crystal & system & theory & remark & A_iso(¹⁷O) [MHz] & ¹⁷O hyperfine tensor eigenvalue closest to zero [MHz] & ¹⁷O HFC tensor principal value of intermediate magnitude [MHz] & ¹⁷O hyperfine coupling A_zz (largest-magnitude principal value) [MHz] \\
\hline
a-InGaZnO4 obtained at a quenching rate of 270 K ps⁻¹ & O atom (neighbours Ga at 1.87 Å (which has 4 O), Zn at 1.95 Å (4 O), Zn at 1.95 Å (3 O), Zn at 2.22 Å (5 O); 3.2 Å from the defect) at an O vacancy (charge +1; the missing O was bonded to 1 In and 2 Zn; nearest metals Zn at 1.9 Å, Zn at 2.0 Å, In at 2.7 Å, Ga at 3.6 Å and Zn at 3.6 Å) & r²SCAN & not checked against measurements; a learned potential made the glass; this form is never the stable one in HSE06 & -34.2 & -29.5 & -29.6 & -43.4 \\